DFT results

Pd3Li2B (P4_332), r2SCAN-relaxed structure / r²SCAN with spin–orbit coupling + Boltzmann transport with a constant relaxation time (remark: the same calculation in r2SCAN missed its lab check on Hall coefficients for a constant mean free path) / ordinary weak-field Hall coefficient at 295 K (negative if electron-like) -17.6 ×10⁻¹⁰ m³/C
gas-phase reaction Zn(OtBu)2 + H2O → Zn(OH)(OtBu) + tBuOH / CCSD(T)//PBE0-D3(BJ) (remark: not checked against measurements) / reaction enthalpy at 298 K 9.1 kJ/mol
reaction Cu(hfac)(cod)* + H* → Cu(cod)* + Hhfac* on Al-terminated θ-CuAl2(001), Hhfac: hexafluoroacetylacetone (enol), cod: 1,5-cyclooctadiene, hfac: hexafluoroacetylacetonate / optB88-vdW//rev-vdW-DF2 (remark: the same calculation in rev-vdW-DF2 missed its lab check; a bond is so stretched that an adsorbate may be little more than its pieces; the barrier may be far too high, as the path may not begin at the reactant's lowest pose; only an estimate, as no saddle converged) / activation barrier from the separately adsorbed reactants 0.95 eV
2H-WSe2 (P6_3/mmc), ruthenium incorporated on the tungsten sublattice / DD-RSH-CAM / zero phonon line (electron capture at charge +1) 1.02 eV / relaxation energy (electron capture at charge +1) 0.17 eV / mean phonon energy (electron capture at charge +1) 17 meV / lower bound on the Huang Rhys factor (electron capture at charge +1) 9.7 / classical barrier to nonradiative capture (electron capture at charge +1) 1.08 eV / emission peak if radiative (electron capture at charge +1) 0.85 eV